Calculated properties

At the RPBE//rev-vdW-DF2 level, the reaction Al(CH3)Cl2* → Al(CH3)Cl* + Cl* on Al/Cu-terminated η2-CuAl(001) (axes b < c < a) (remark: this method puts whole depositions too far uphill) shows a reaction energy (each species adsorbed separately) of 0.19 eV.
According to r2SCAN+rVV10//rev-vdW-DF2, the reaction MoCp(NO)* → Mo(Cp)* + NO* on Mo(111) (remark: this method puts whole depositions too far uphill) has a reaction energy (each species adsorbed separately) of -0.69 eV.
At the r2SCAN+rVV10//rev-vdW-DF2 level, the reaction RhCp(CO)2* → Rh(CO)2* + (Cp)* on Rh(100) (remark: this method puts whole depositions too far uphill; an adsorbate's ring lies on the surface, and has nearly left its metal) shows a reaction energy (each species adsorbed separately) of -0.84 eV.
At the r2SCAN+rVV10//rev-vdW-DF2 level, the reaction H2* → 2 H* on Ni-terminated δ-Ni2Si(100) (axes b < a < c) precovered with 5.7 SiCl per nm² (lateral cell area: 1.05 nm²) (remark: not checked against measurements) shows a reaction energy (each species adsorbed separately) of -0.22 eV.